Calculated properties

With transition-state theory on rev-vdW-DF2//r2SCAN+rVV10, we obtain for bis(ethylcyclopentadienyl)ruthenium adsorbed on a full inhibitor layer of isopropanol (bound by iPrOH → C3H7O* + ½ H2; 3.4 per nm²) on Cu (111), bare (1.48 nm² periodic slab, gas held at 10 Pa) (remark: not checked against measurements; with estimated vibrations) a log10 of the equilibrium fractional coverage by the intact molecule, ignoring reactions (250 °C) of -9.9.

Calculations on bis(ethylcyclopentadienyl)ruthenium adsorbed on a full inhibitor layer of octylphosphonic acid (bound by OctPO3H2 + NH2* → PC8H18O3* + NH3; 4.3 per nm²) on amorphous Si3N4 with 4.3 NH2 and 4.3 NH per nm² (1.16 nm² cell, gas at 10 Pa) with transition-state theory on rev-vdW-DF2//r2SCAN+rVV10 (remark: not checked against measurements; one patch of a glass that a learned potential made; the slab has a lower form; with estimated vibrations) yield a log10 of the equilibrium fractional coverage by the intact molecule, ignoring reactions (250 °C) of -10.1.